First-principles data

DFT-PBEsol predicts that tetragonal VAgGa$_2$ (P4/mmm, tetragonal) has a computed energy band gap of 0.00 eV.